Calculated properties

r²SCAN gives MgRh2Zn2 [No. 12] a Rh 4d contribution to N(EF) in states per eV per Rh atom of 0.75 and a Zn 3d contribution to N(EF) in states per eV per Zn atom of 0.014.

r²SCAN predicts that Ca2Pd3AgGe4 [P-4m2] has a Ca 3d contribution to N(EF) in states per eV per Ca atom of 0.36, a Pd 4d contribution to N(EF) in states per eV per Pd atom of 0.28, an Ag 4d contribution to N(EF) in states per eV per Ag atom of 0.11, a Ge 4s contribution to N(EF) in states per eV per Ge atom of 0.062 and a Ge 4p contribution to N(EF) in states per eV per Ge atom of 0.54.

r²SCAN predicts that Ca2Cu4Zn3Ga [No. 115] has a Ca 3d contribution to N(EF) in states per eV per Ca atom of 0.50, a Cu 3d contribution to N(EF) in states per eV per Cu atom of 0.087, a Zn 3d contribution to N(EF) in states per eV per Zn atom of 0.008, a Ga 4s contribution to N(EF) in states per eV per Ga atom of 0.040 and a Ga 4p contribution to N(EF) in states per eV per Ga atom of 0.75.

r²SCAN gives Zr2C [No. 62] a Zr 4d contribution to N(EF) in states per eV per Zr atom of 0.87 and a C 2p contribution to N(EF) in states per eV per C atom of 0.097.